Simulation summary

crystal	case	functional	remark	Mo-I distance in the transition state (breaking bond) [Å]	magnitude of the transition state's imaginary frequency (rigid slab) [cm-1]	net Bader charge on the adsorbate in the transition state [e]	zero-point correction to the forward barrier [eV]
the reaction MoI4* → MoI3* + I* on Si-terminated tetragonal MoSi2(112) precovered with 16.9 Si per nm²	1.24 nm² cell	rev-vdW-DF2	the layer has a lower arrangement that the search missed; the surface itself rearranges; counts from the reactant's rearranged layer	3.52	70	-0.81	-0.01